HSE06 run on BiTaO4 (Cm), (010) surface, 7.9 Å film finished: calculated band gap = 4.3 eV [lab value: bulk BiTaO4 (phase not stated): band gap = 2.7 eV]
BEEF-vdW run on Ir8Cu (I4/mmm), (100) surface, 12.1 Å film finished: calculated band gap = 0.0 eV
HSE06 run on NbSn3S8, Zr(Nb) center in a sheet, substitution level 1/4 finished: work function = 5.8 eV
PET-OMat-S (machine-learned potential) run on cubic Zr4Ru7Ge6 (Im-3m), Ru(Ge)[0] center, relative to the pure elements, supercell of 34 atoms finished: formation energy E_f = 1.4 eV
PBEsol run on trigonal Mg2Pd4In3 (P-3m1) finished: V/N = 17 A^3/atom
HSE06 run on beta1-Cu3Al (Fm-3m), Pb(Al) center, substitution level 1/8 (remark: doubtful: it includes the strain energy of another functional's geometry) finished: substitution energy E_sub = 1.7 eV
r²SCAN run on akimotoite (MgSiO3), Sn(Si) center, substitution level 1/14 finished: lattice parameter a = 4.773 Å, c-axis lattice parameter = 13.61 Å, average distance from the impurity site to the 6 nearest atoms = 2.016 Å, relative variation of the volume per atom = 2.122 %
MACE-MPA-0 (machine-learned potential) run on tetragonal Rb2VCl4Br2 (I4/mmm), Ba(Rb) center, substitution level 1/8 finished: substitution energy E_sub = -2.9 eV
LDA run on cubic Na9Li6Mg (Pm-3m), dopants on mutually distant sites finished: N(E) within ~0.4 eV of E_F = 0.504 states/eV per atom
HSE12 run on Hg3Zn2Te5 (Imm2), (100) surface, 8.9 Å film finished: VBM depth below vacuum = 5.6 eV
r²SCAN run on tetragonal TaW6Mo (P4/mmm), Mo(W)[0] center (site 3 of 3), relative to the pure elements, supercell of 32 atoms finished: formation energy E_f = 0.0 eV
r2SCAN+rVV10 run on rhombohedral Pd2Se3 (R-3c) finished: N(E) within ~0.4 eV of E_F = 0.493 states/eV per atom